Calculated properties

HSE06 gives hexagonal Mg-Ga compound Mg2Ga (10-10) [P-62m] (slab thickness = 20.1 Å) a calculated bandgap of 0.00 eV.
HSE12 predicts that monoclinic Co-Au-Cu-Sn compound CoAuCu4Sn6 (100) [C2/m] (slab thickness = 6.2 Å) has a calculated bandgap of 0.00 eV.
HSE06 predicts that monoclinic indium aluminum fluoride In2AlF6 (010) [C2/m] (slab thickness = 7.2 Å) has a calculated bandgap of 0.00 eV.
PBEsol predicts that tetragonal Ba-Sr-Pd compound BaSr3Pd (100) [I4mm] (slab thickness = 6.0 Å) has a calculated bandgap of 0.00 eV.
HSE06 gives the (101) surface of BaBe2N2 [I4/mcm] (9.3 Å film) a calculated bandgap of 2.44 eV.
HSE06 predicts that orthorhombic ZrTi2GeO8 (100) [Cmm2] (slab thickness = 9.7 Å) has a calculated bandgap of 2.95 eV.
v2-sregTM gives tetragonal Ba-Ga compound BaGa (100) [I4/mmm] (slab thickness = 11.0 Å) a calculated bandgap of 0.00 eV.
PBEsol gives monoclinic Ag-Al compound Ag4Al7 (001) [C2/m] (slab thickness = 19.7 Å) a calculated bandgap of 0.00 eV.
PBEsol gives tetragonal Ag-In compound AgIn5 (110) [P4/mmm] (slab thickness = 4.6 Å) a calculated bandgap of 0.00 eV.
PBEsol gives tetragonal Ta-W compound TaW7 [P-4m2] a calculated bandgap of 0.00 eV.
HSE06 predicts that orthorhombic In3Al2P4As (010) [Imm2] (slab thickness = 8.1 Å) has a calculated bandgap of 1.71 eV.
r2SCAN predicts that BaSrRu2Te2O12 [C2] has a calculated bandgap of 0.51 eV.
r2SCAN gives the (100) surface of HfTiNb2Ge2 [I4mm] (5.7 Å film) a calculated bandgap of 0.00 eV.
HSE06 gives Ca2SiTe4 [Cmmm] a calculated bandgap of 0.00 eV.
HSE06 gives rhombohedral Mg-Zr-Cu compound Mg3ZrCu4 (10-10) [R-3m] (slab thickness = 3.8 Å) a calculated bandgap of 0.00 eV.
r2SCAN predicts that a (11-20) surface slab of Li-Yb-Pb compound LiYbPb (ca. 10 Å thick, outermost lithium exchanged for silver) has a calculated bandgap of 0.00 eV.